DFT results

Formula  Symmetry  Method  Volume [Å3/atom]
Ga₃InP₂Sb₂  I-4m2  PET-OMat-S (machine-learned potential)  27